[PBE+D2] L12 scandium trialuminide, P = 10 GPa: lowest optical phonon frequency at Γ (imaginary shown as negative) = 264.0 cm-1
[PET-OMat-S (machine-learned potential)] TiMoN [P3m1]: lowest optical phonon frequency at Γ (imaginary shown as negative) = 169.7 cm-1